First-principles data

When a Hg_{Al} center in Sc2AlN3 in Immm, No. 71 (-1.5% (001) biaxial strain ({110} of the parent cubic lattice), 1 out of 5 replaced) is calculated with HSEsol, the largest on-site spin moment is 0.150 Bohr magnetons.